LaIrGa [Pnma, #62]; r²SCAN; average volume per atom 21 Å³ per atom
PtRhF$_5$ [P2/c, #13]; r²SCAN; mean specific surface energy of the Wulff polyhedron 0.77 J/m2
Ba2Ca(O2)3 [C2/c]; r²SCAN+rVV10; total magnetic moment per atom 0.0 μ_B/atom
xenotime-type scandium phosphate; r²SCAN; ρ 3.69 g cm⁻³; decomposition energy (negative if stable) -152 meV atom⁻¹; atomisation energy per atom 6.29 eV/atom [observed: density = 3.7 g/cm³ (tetragonal)]
YSbF8 [P-1]; r²SCAN+rVV10; ρ 4.76 g cm⁻³; atomisation energy per atom 4.58 eV/atom
SrNdGaO$_4$ [I4mm, #107]; r²SCAN (remark: 4f moments left out); total magnetic moment per atom 0.0 μ_B/atom
PbMgF$_6$ [R$\bar{3}$, #148]; r²SCAN+rVV10; total magnetic moment per atom 0.0 μ_B/atom
Cs$_2$TaVO$_6$ [P2$_1$, #4]; r²SCAN; E$_{form}$ -2.7 eV/atom
LaGeSbO$_6$ [P312, #149]; r²SCAN+rVV10; theoretical E$_{gap}$ 4.5 eV
ZrMoRu2As2 [P21/m]; GGA-PBEsol; theoretical E$_{gap}$ 0.0 eV
ScBe$_3$AlC$_3$ [P2$_1$/m, #11]; r²SCAN; average volume per atom 9 Å³ per atom
EuTl2As2 [R-3m]; r²SCAN+rVV10; average volume per atom 29 Å³ per atom
Sn in Si(001) at +0.3% strain under Sb at Δμ = −0.39 eV; r²SCAN; surface free energy γ$_s$ 0.705 J/m2; clearing chemical potential -1.08 eV; average surface stress f -0.207 N/m; distance to the nearest phase boundary 0.69 eV; ΔE$_{seg}$ -0.328 eV
Sc$_2$Ni$_2$Cl [R$\bar{3}$m, #166]; r²SCAN; E$_{form}$ -0.8 eV/atom
GeSe [P63mc]; r²SCAN+rVV10; ρ 4.10 g cm⁻³; decomposition energy (negative if stable) 121 meV atom⁻¹; atomisation energy per atom 3.50 eV/atom [observed: GeSe (Pnma): cohesive energy = 642 kJ/mol, or 3.33 eV per atom (heats of formation); GeSe (orthorhombic, Pnma): density = 5.6 g/cm³ (298 K)]
BaBi2 [Cmcm]; r²SCAN+rVV10; total magnetic moment per atom 0.0 μ_B/atom
LaRhSi [P4/nmm, #129]; r²SCAN; average volume per atom 22 Å³ per atom
YPdGe$_2$ [Immm, #71]; r²SCAN; E$_{form}$ -0.8 eV/atom
Ni$_3$GeTe$_2$ [P6$_3$/mmc, #194]; r²SCAN+rVV10; total magnetic moment per atom 0.0 μ_B/atom
beryllium-doped BP with a dopant concentration of 10^19 cm⁻³, grown at 900 °C and anion share 0; r²SCAN; log₁₀ of the hole density in cm⁻³ 18.85; common logarithm of the solubility per cubic centimeter 18.90; dopant supersaturation 0.0493 eV
Ta2N2Se [P-3m1]; r²SCAN+rVV10; average volume per atom 14 Å³ per atom
SnSe, doped with 10^19.55 cm⁻³ Na, grown at 550 °C with anion share 1; r²SCAN; log₁₀ of the hole density in cm⁻³ 20.15; log10 of the compensating charge density in e/cm³ 14.59; common logarithm of the solubility per cubic centimeter 20.46; dopant supersaturation -0.244 eV
MnNiP [Pnma]; r²SCAN; ρ 6.72 g cm⁻³; decomposition energy (negative if stable) -60 meV atom⁻¹; atomisation energy per atom 4.40 eV/atom; density of states at the Fermi level 0.42 per eV per atom
YTaC$_2$ [Pmmn, #59]; r²SCAN; ρ 8.26 g cm⁻³; atomisation energy per atom 7.33 eV/atom; density of states at the Fermi level 0.072 per eV per atom
zhangpeishanite (barium fluorochloride); vdW-DF-cx; E$_{form}$ -3.5 eV/atom
In2TeO6 [P321]; NEVPT2; vertical excitation energy to the ⁴T2 state of Cr(III) 1.88 eV; Cr(III) ⁴T1(F) vertical excitation energy 2.86 eV
CdSb$_2$O$_4$ [C2/m, #12]; HSE; theoretical minimum direct band gap 3.48 eV
Y$_2$PdAg [Fm$\bar{3}$m, #225], (331) surface plane; r²SCAN; surface formation energy 1.1 J/m2
tetragonal lead titanate, (110) surface plane; band alignment in G0W0 (on r²SCAN's bands); ionization energy (G0W0) 6.59 eV; electron affinity from one-shot GW 3.24 eV [observed: PbTiO3 (P4mm): ionisation energy = 6.9 eV (valence band maximum relative to vacuum)]
Ti2Sb [I4/mmm], (001) surface; r²SCAN; work function φ 3.5 eV
Y$_4$Sn$_3$ [I$\bar{4}$3d, #220]; r²SCAN; average volume per atom 29 Å³ per atom
ZrPS [P4/nmm, #129]; r²SCAN+rVV10; average volume per atom 17 Å³ per atom